Computed values

Calculations on the reaction Cl* + H* → HCl(g) (recombinative desorption) at neighbouring atoms of two dimers in one row (Si-Cl and Si-H) on otherwise clean silicon(001)-2×1 with one antimony atom in the nearest like top site not bonded to the site (2.36 nm² simulation cell) with RPBE//r²SCAN+rVV10 (remark: not checked against measurements) yield an energy change of reaction, final state = separated products of 2.10 eV.